Calculated properties

CaZrN2 (Imma) / optB86b-vdW (remark: doubtful: it includes the strain energy of another functional's geometry) / E_form -1.65 eV per atom
Au2Ga2LaZn (P-3m1) / r²SCAN / lattice parameter a 4.396 angstrom / lattice constant c 7.173 angstrom / ρ 10.20 g/cc / mean nearest-neighbor separation 2.717 angstrom / minimum nearest-neighbour distance 2.566 angstrom
Al3Ga2Zn2 (P-1), neutral V_Ga, 28-atom supercell / r²SCAN / electronic density of states near the Fermi level (within about 0.4 eV) 0.350 states/eV per atom
Ge5SnTe6 (Pm), Al_Ge (site 3 of 3), 1-in-10 replacement / HSE (remark: doubtful: it includes the strain energy of another functional's geometry) / substitution energy -0.17 eV
ReS8VW2 (Pmm2), neutral vanadium on the tungsten site (site 1 of 2), 24-site supercell, all Δμ = 0 relative to the elemental phases / SevenNet-l3i5+D3(BJ) (machine-learned potential) / formation energy -0.25 eV
CaCdP2Sr (Cmc21) / GGA-PBEsol (remark: doubtful) / direction-averaged optical dielectric constant 9.740 / static refractive index n(0) averaged over directions 3.121
TaPd2Au6 (C2/m), (100) surface, 11.7 Å film / MS-B86bl (remark: doubtful: it includes the strain energy of another functional's geometry) / surface formation energy 1.01 J m-2
Ca2Hf3O8 (C2/m), (100)-oriented surface, film 10.5 angstroms in thickness / GGA-PBEsol / surface formation energy 0.75 J m-2
CuPZr4 (P4/mcc) / LDA / electronic density of states near the Fermi level (within about 0.4 eV) 0.942 states/eV per atom
TiSiGe (Fdd2), neutral Ti vacancy, 36-atom cell / r²SCAN / average outward displacement of the defect's nearest neighbors -0.040 angstrom / maximum atomic displacement in the host lattice 0.145 angstrom
PdNb2S4Se2 (C2/m), Au substituting for Pd, 1 in 5 / rev-vdW-DF2 (remark: doubtful: it includes the strain energy of another functional's geometry) / substitution energy 0.92 eV
FeIn4Ir5 (P4/mmm) / PBEsol+DMFT / largest paramagnetic-state d-shell local moment at long times 2.639 μ_B / largest instantaneous d-shell moment m_inst 2.832 μ_B